1. W2C [P-31m], H trapped at a vacancy of C, the lowest of the inequivalent C sites, H next to 6 W: RPBE on rescaled r2SCAN geometries (remark: not checked against measurements) Eb of interstitial H to the vacancy (no ZPE, Eb > 0 for attraction) 0.48 eV, vacancy trap binding energy for the hydrogen interstitial (attraction positive, r2SCAN ZPVE included) 0.44 eV